Simulation summary

1. B2 Co3 Sc1 [No. 191]: PET-OMat-S (machine-learned potential) energy of formation -0.5 eV/atom
2. Al2 Ta3 Zr1 [No. 42]: DFT (r2SCAN) energy of formation -0.2 eV/atom
3. Al1 Pd3 [No. 221]: hybrid DFT (HSE06) energy of formation -0.7 eV/atom
4. ZnSnTe2 [R-3m], 1 + 1 superlattice: SCAN (remark: doubtful: it includes the strain energy of another functional's geometry) energy of formation -0.2 eV/atom